{"compound": "the reaction SiCl2F2* → SiCl2F* + F* on Si-terminated NiSi2(111)", "method": "harmonic transition-state theory on RPBE//rev-vdW-DF2", "remark": "DFT didn't follow the whole path; the reactant is unbound in this method, so this means little", "log10 of the forward rate constant in s⁻¹ at 200 °C": -0.7, "log10 of the forward rate constant in s⁻¹ at 300 °C": 1.5, "log10 of the forward rate constant in s⁻¹ at 400 °C": 3.1}
{"compound": "α-cristobalite SiO2(101) with 4.9 single silanols per nm²", "system": "O atom (in C6H20GeHfN3O3; bonded to H and Ge; donating an H bond to N; one of 2 alike) of the adsorbed product of the step Ge-O-H* + Hf(NMe2)4 → Ge-O-Hf(NMe2)3* + HNMe2 (earlier: GeCl4 binds at O-H and loses Cl as HCl, then H2O replaces the grafted group's Cl with OH, releasing HCl (three times)), coverage 0.61 per nm²", "method": "r²SCAN ΔSCF on r²SCAN+rVV10 geometries", "remark": "not checked against measurements; the product may have lower forms", "O 1s binding energy shift relative to O bonded to 2 H in gas-phase H₂O [eV]": -2.72, "initial-state O 1s chemical shift referenced to O bonded to 2 H atoms in the free H₂O molecule [eV]": 0.06, "O 1s final-state shift (screening part only) vs. O bonded to 2 H in H₂O(g) [eV]": -2.78}
{"compound": "θ-CuAl₂ symmetric tilt grain boundary (101)[010] with substitutional Co on Al sites", "system": "segregant areal density 1.08 nm^-2", "method": "RPBE", "remark": "not checked against measurements; a lower structure of the clean boundary exists", "E_seg (best site, relative to the matching site in bulk CuAl₂, negative if bound) [eV]": -0.94}
{"compound": "the reaction Al(Me-amd)(CH3)2* → Al(Me-amd)(CH3)* + CH3* on Al/Sc-terminated Al3Sc(111)", "system": "Me-amd: N,N'-dimethylacetamidinate", "method": "RPBE//rev-vdW-DF2", "ETS relative to the gas-phase reactant [eV]": 0.85}
{"compound": "gaseous Ga(SiH3)3", "system": "name: tris(silyl)gallium", "method": "PBE0-D3(BJ)//ωB97X-D3(BJ)", "remark": "not checked against measurements", "vertical ionisation energy (VIE) [eV]": 8.89, "IE_ad [eV]": 8.10, "EA (vertical) [eV]": 1.18, "adiabatic electron affinity [eV]": 1.48, "anion vertical electron detachment energy (VEDE) [eV]": 1.98}
{"compound": "reaction Rh(C2H4)2(Cp)* → Rh(cyclo[CCHCHCHCH])(C2H4)2* + H* on Rh(111) precovered with 1.9 (Cp) per nm²", "system": "simulation cell of 1.57 nm² in the surface plane", "method": "optB88-vdW//rev-vdW-DF2", "remark": "the same calculation in rev-vdW-DF2 missed its lab check on clean surfaces' barriers", "activation barrier relative to the adsorbed reactant [eV]": 0.44, "transition-state energy relative to that on the clean surface, both referenced to the gas phase [eV]": 0.18}
{"compound": "bixbyite Y₂O₃", "system": "N-on-O substitution, charge 0, spin 1/2, about C1 symmetry, nucleus: Y with 5 O at 2.22 to 2.33 Å and 1 N at 2.42 Å, 2.42 Å from the atom with the most spin", "method": "DD-PBE0 on HSE06 geometries", "integrated spin magnetization in the atom's Voronoi volume [electrons]": 0.038}
{"compound": "HCHO adsorbed on Si-terminated tetragonal WSi2(112)", "method": "optB88-vdW//rev-vdW-DF2", "remark": "the same calculation in rev-vdW-DF2 missed its lab check", "surface binding energy of the adsorbate, Eb (negative if bound) [eV]": -1.89, "formation energy relative to CH₄(g), H₂O(g) and H₂(g) [eV]": 0.37}
{"compound": "the gas-phase ion-pair formation e⁻ + SnCl3(StBu) → SnCl3⁻ + StBu⁺ (rearranged) + e⁻", "method": "PBE0-D3(BJ)//ωB97X-D3(BJ)", "remark": "not checked against measurements", "thermodynamic threshold (T = 0 K) [eV]": 5.09}
{"compound": "Al2Ti", "space_group": "Cmmm", "system": "Al vacancy, with the a axis shorter than b", "method": "r²SCAN + transition-state theory with r²SCAN vibrations", "remark": "this method missed its lab check on diffusion in compounds", "log₁₀ of the defect's own diffusivity parallel to b (cm²/s, not multiplied by defect concentration) at 300 °C": -16.1}
{"compound": "gas-phase ion-pair formation e⁻ + SiMe3(dmae) → SiMe2(dmae)⁺ + CH3⁻ + e⁻", "system": "dmae: 2-dimethylaminoethoxo", "method": "B2GP-PLYP-D3(BJ)//ωB97X-D3(BJ)", "remark": "not checked against measurements", "thermodynamic threshold (T = 0 K) [eV]": 7.65}
{"compound": "Ni-Al compound NiAl", "space_group": "Pm-3m, No. 221", "system": "jump of one host Ni atom into a neighboring Ni vacancy, jump distance 2.86 Å, fractional displacement (1, 0, 0)", "method": "PBEsol + a wind-force scattering model", "remark": "the same calculation in r2SCAN missed its lab check; its sign is often wrong in transition metals", "electron-wind parameter K = ρZ_wind for I ∥ jump vector, counted negative when the wind drives the atom along the electron flow [micro-ohm cm]": -147}